Crystal & Space group & experimental value & Theory & K_0 [GPa] \\
\hline
PaPt2In & P21/m & - & DFT-r2SCAN & 117 \\
AlB₆Ta₂ & P6/mmm, hexagonal & - & DFT-r2SCAN & 275 \\
Al₂GeHf & I4/mmm, tetragonal & - & DFT-r2SCAN & 118 \\
GePa & Fm3̄m, cubic & - & DFT-r2SCAN & 112 \\
Zr8N7 & Fm-3m & - & DFT-r2SCAN & 237 \\
BeTe₂Zn & Pna2₁, orthorhombic & - & r2SCAN+rVV10 & 56 \\
Al & I4̄3m, cubic & Al (Fm-3m): bulk modulus 75 GPa (adiabatic) & DFT-r2SCAN & 85 \\
LaYGe2O7 & Imma & - & DFT-r2SCAN & 202 \\
PtSi₆Y₂ & Cmce, orthorhombic & - & DFT-r2SCAN & 120 \\
O₄SiV₂ & Fd3̄m, cubic & - & DFT-r2SCAN & 207 \\
ordered Cs₀.₂₅Na₀.₇₅InTe₂ & P4/mcc, tetragonal & - & r2SCAN+rVV10 & 22 \\
Ga16Al15Si2As31 & P1 & - & DFT-r2SCAN & 74 \\
O₂SeY₂ & P3̄m1, trigonal & - & DFT-r2SCAN & 118 \\
Pd4InBi7 & P-43m & - & DFT-r2SCAN & 81 \\
MgTi3O7 & P-1 & - & DFT-r2SCAN & 180 \\
Te₅Zr₆ & Amm2, orthorhombic & - & r2SCAN+rVV10 & 65 \\